DFT results

| Formula | Space group | System | Method | Remark | Result |
|---|---|---|---|---|---|
| HF attack on a VO(OH)2-OVO(OH)2 cluster representing V2O5 with V–O bond rupture in aqueous medium | - | extra explicit waters: 3, etchant: 1 M, path: new group binds to the metal first | ωB97M-V/C-PCM//B3LYP-D4 | this method missed its lab check; the change with temperature is unreliable; the metal has fewer neighbors than in many solids, so may react far more easily than its film; the metal may hold too few waters; ωB97M-V's barriers on metals are below measured ones; forms with a further bridge, which can be much lower, were left out | base-10 logarithm of the per-bond Eyring rate in s⁻¹ at 80 °C and an etchant concentration of 1 mol L⁻¹ 0.2 |
| gas-phase reaction PH2(iBu) → PH + isobutane | - | - | transition-state theory on r2SCAN-D4//PBE0-D3(BJ) | not checked against measurements; the program warned about an electronic state; the products need a change of spin | log10 of the high-pressure-limit rate constant in s⁻¹ at 200 °C -14.4; log10 of the high-pressure-limit rate constant in s⁻¹ at 300 °C -9.5; log10 of the high-pressure-limit rate constant in s⁻¹ at 400 °C -6.1 |
| Heusler Cu2InLu | Fm-3m | - | r2SCAN with spin–orbit coupling | not checked against measurements | electron-phonon coupling constant λ 0.327; transport electron-phonon coupling constant λtr 0.352; ω_log 10.9 meV |
| amorphous SiO2 with 4.1 OH/nm² | - | reaction C11H19O2* + H2 → Hthd + H* at a full inhibitor layer of 2,2,6,6-tetramethyl-3,5-heptanedione (enol) (bound by Hthd + OH* → C11H19O2* + H2O; 1.4 per nm²), lateral cell area: 1.45 nm² | rev-vdW-DF2//r2SCAN+rVV10 | r2SCAN+rVV10 missed its lab check on layers' densities and losses; one patch of a glass that a learned potential made; the reference surface relaxed to a lower form; the slab has a lower form | surface reaction barrier starting from the adsorbed state 1.88 eV; transition-state energy referenced to the reactants at infinite separation 1.82 eV; final-state energy with products adsorbed, relative to reactants at infinite separation 0.52 eV; reaction energy from the separated reactants to the separated products 1.33 eV; desorption energy E_des of the gas-phase product 0.81 eV |
| bare TiN(100) following hydrogen adsorption, 8.4 × 10¹⁴ cm⁻² H added | - | reaction H(g) → H(surface), lateral cell area of 0.71 nm² | r2SCAN+rVV10 | not checked against measurements; a rebuilt layer, which a real surface needn't reach | avg. reaction energy, zero to current coverage -2.31 eV |
| atomic Cl adsorbed on Si/Ti-terminated C54-TiSi2(131) (axes a < b < c) | - | - | r2SCAN+rVV10//rev-vdW-DF2 | the same calculation in rev-vdW-DF2 missed its lab check | adsorption energy E_ads (negative = bound) -4.34 eV; formation energy with HCl(g) and H2(g) as reference states -2.08 eV |
| electron-induced heterolytic cleavage CFClBr → CFBr⁺ + Cl⁻ in the gas phase | - | - | B2GP-PLYP-D3(BJ)//ωB97X-D3(BJ) | not checked against measurements | thermodynamic threshold energy at 0 K 8.81 eV |
| gas-phase reaction InMe2(OMe) → InHMe2 + HCHO | - | - | transition-state theory on ωB97M-V//PBE0-D3(BJ) | not checked against measurements; the saddle lies below the separated products | log10 of the high-pressure-limit rate constant in s⁻¹ at 200 °C -1.1; log10 of the high-pressure-limit rate constant in s⁻¹ at 300 °C 1.4; log10 of the high-pressure-limit rate constant in s⁻¹ at 400 °C 3.2 |
| t-Hf0.5Zr0.5O2 (P42/nmc) | - | coherent with the (011) plane of the polar phase at -3% biaxial strain, in its own most stable orientation, one SQS supercell (Hf16Zr16O64) | r2SCAN+rVV10 | the tetragonal cell is distorted, and is tetragonal only on average | density 7.953 g/cc; effective IR-active phonon frequency 338 cm⁻¹ |
| crystalline Si(001) with a nitrided SiO2 overlayer | - | Si atom (bonded to 1 N at 1.76 Å and 3 Si at 2.35 to 2.52 Å; 1.2 Å into the Si from the interface) in a stack | DFT-HSE06 | one small model of the interface | q_Si (IAO, ground state) 0.41 e |
| wz-GaN with Hf and compensating vacancies on 6.25% and 2.08% of the cation lattice sites, respectively | - | unstressed, one Ga44Hf3N48 SQS, uniform polarity inversion across the flat-layer hexagonal state | HSE06 on r2SCAN+rVV10 geometries | - | calculated energy band gap (at the transition state) 2.62 eV |
| clean Mo(110) single-crystal surface | - | ordered monolayer of the alkyne C10H18 (R-C≡CH → RCC* + ½ H2, R = octyl), 4.09 molecules/nm², 2 per cell | optB88-vdW on rev-vdW-DF2 geometries | not checked against measurements | average reaction energy per adsorbate (uncoated surface and gas as reference, negative = favourable) -4.07 eV |